Computed values

LaAgIn2 [R3m] by PET-OMAD-S (machine-learned potential) -> elastic constant C11 58.91 GPa, elastic constant C12 54.97 GPa, elastic constant C13 50.11 GPa, elastic constant C33 66.59 GPa, elastic constant C44 -1.40 GPa